Computed values

Compound	Symmetry	System	Theory	Remark	Result
Ca9Te2SeC9	P-62m	-	DFT-HSE06	-	calculated band gap Eg 1.68 eV
CeAg3As2	P-3m1	-	DFT-PBEsol	-	spin polarization near the Fermi level 86.44 %; max. atomic spin moment ms 0.801 μ_B
K2NiF4-type Ca2SiO4	-	P = 8 GPa	DFT (LDA)	-	electron effective mass 0.56 m0
ordered Ba0.25Ca0.75Se	Imma	-	DFT-r2SCAN	-	volume 29.2 Å³/atom
AgCuZnGeTe4	I-4	(001) in-plane biaxial strain of -2%	DFT-HSE06	doubtful	calculated minimum vertical band gap 0.384 eV
Sc2N3	P-3m1	-	DFT-PBEsol	doubtful	min. optical phonon freq. at Γ (imag. as negative) -97.49 cm-1
W5MoN6	P3m1	-	optB88-vdW	-	DOS within ~0.4 eV of EF 0.694 states/eV per atom
RhCoHgAl	F-43m	at the lattice parameters of RhCoZnAl	DFT-r2SCAN	-	calculated band gap Eg 0.00 eV